DFT results

crystal, symmetry, method, charge-current spin polarization P_j [%]
K3Ce3InSe8, "R-3m, #166", r2SCAN+rVV10, 100